## Ru2B3 (space group P63/mmc), r2SCAN structure
r2SCAN with spin–orbit coupling + Boltzmann transport with a constant mean free path results
remark: not checked against measurements
transverse orbital magnetoresistance Δρ/ρ (averaged over three axes, with field times mean free path at 100 T nm): 0.31 %
transverse orbital magnetoresistance Δρ/ρ (averaged over three axes, with field times mean free path at 1000 T nm): 15 %
longitudinal orbital magnetoresistance Δρ/ρ (averaged over three axes, with field times mean free path at 100 T nm): 0.024 %
longitudinal orbital magnetoresistance Δρ/ρ (averaged over three axes, with field times mean free path at 1000 T nm): 0.96 %

## face-centered cubic K, r2SCAN structure
LAK + Boltzmann transport with a constant mean free path results
remark: not checked against measurements
transverse orbital magnetoresistance Δρ/ρ (averaged over three axes, with field times mean free path at 100 T nm): 0.00 %
transverse orbital magnetoresistance Δρ/ρ (averaged over three axes, with field times mean free path at 1000 T nm): 0.001 %
longitudinal orbital magnetoresistance Δρ/ρ (averaged over three axes, with field times mean free path at 100 T nm): 0.00 %
longitudinal orbital magnetoresistance Δρ/ρ (averaged over three axes, with field times mean free path at 1000 T nm): 0.00 %

## CsGa7 (space group No. 166), r2SCAN structure
r2SCAN with spin–orbit coupling + Boltzmann transport with a constant mean free path results
remark: not checked against measurements
transverse orbital magnetoresistance Δρ/ρ (averaged over three axes, with field times mean free path at 100 T nm): 2.5 %
transverse orbital magnetoresistance Δρ/ρ (averaged over three axes, with field times mean free path at 1000 T nm): 82 %
longitudinal orbital magnetoresistance Δρ/ρ (averaged over three axes, with field times mean free path at 100 T nm): 1.1 %
longitudinal orbital magnetoresistance Δρ/ρ (averaged over three axes, with field times mean free path at 1000 T nm): 20 %

## BaAl2 (space group No. 227), r2SCAN structure
r2SCAN with spin–orbit coupling + Boltzmann transport with a constant mean free path results
remark: not checked against measurements
transverse orbital magnetoresistance Δρ/ρ (averaged over three axes, with field times mean free path at 100 T nm): 1.2 %
transverse orbital magnetoresistance Δρ/ρ (averaged over three axes, with field times mean free path at 1000 T nm): 41 %
longitudinal orbital magnetoresistance Δρ/ρ (averaged over three axes, with field times mean free path at 100 T nm): 0.45 %
longitudinal orbital magnetoresistance Δρ/ρ (averaged over three axes, with field times mean free path at 1000 T nm): 7.5 %